Simulation summary

RPBE//rev-vdW-DF2 run on elementary step Al(Me-amd)(C2H5)* → Al(C2H5)* + Me-amd* on the Al-terminated NiAl(100) surface, Me-amd: N,N'-dimethylacetamidinate (remark: this method puts whole depositions too far uphill) finished: surface reaction energy ΔE, each adsorbate in its own cell = -0.45 eV